Computed values

Co1 Hf1 Sn1 [P-62m] | r²SCAN | formation energy -0.38 eV/atom
Zr4IrCu [P4/mmm] | r²SCAN | formation energy -0.38 eV/atom
C3 Sc2 V4 Zn3 [C2/c] | r²SCAN | formation energy -0.57 eV/atom
C8H8S4 [P2_1/c] | r²SCAN+rVV10 | formation energy 0.01 eV/atom
Cs1 F6 Mo1 Sn1 [Imma] | r²SCAN+U | formation energy -2.70 eV/atom
F7 Mn6 O5 [C2] | r²SCAN+U | formation energy -2.45 eV/atom
TaCrB [Pnma] | r²SCAN | formation energy -0.54 eV/atom
TlBiCr2O8 [P-3] | r²SCAN | formation energy -1.64 eV/atom